{"formula": "Ca2Pt7InP3", "sg": "I-4m2", "case": "(116)-oriented surface", "xc": "r²SCAN", "remark": "on (116), next to Ca and P", "dissociation barrier of adsorbed O2 (r2SCAN) [eV]": 0.24}